When the Ag2S3(100) surface (Fdd2) (15.0 Å thick) is calculated with mBEEF (remark: doubtful: it includes the strain energy of another functional's geometry), the surface energy γ is 0.47 J/m^2.